Q: What does r²SCAN+rVV10 give for CsNa2Au3Bi2 (R-3m)?
A: The volume is 29.1 Å³/atom.

Q: What does PBEsol give for LaGe3 (R-3m)?
A: The lowest optical vibration at Γ is 42 cm⁻¹, the highest vibration at Γ, without the longitudinal shift is 210 cm⁻¹ and the frequency of La in step with its own copies is 111 cm⁻¹.

Q: What does r²SCAN+D3 give for tetradymite Bi₂Te₂S?
A: The magnetic moment is 0.00 μB/atom.

Task: estimate the r²SCAN result for Ir₃Rh₂Sr₂B₄ (C2/m).
Answer: magnetic moment 0.00 μB/atom

Q: What does PBEsol give for the (331) surface of TiAu2Cd (Fm-3m)?
A: The work function is 4.49 eV.

Task: estimate the r²SCAN result for Ba₇B₁₆O₃₁ (P1).
Answer: magnetic moment 0.00 μB/atom

Task: estimate the r²SCAN result for ReGdLiH₆ (R3m).
Answer: formation energy -0.37 eV/atom

Q: What does r²SCAN give for Ti₃Ga₂Ca₃O₁₂ (Ia3̄d)?
A: The magnetic moment is 0.00 μB/atom.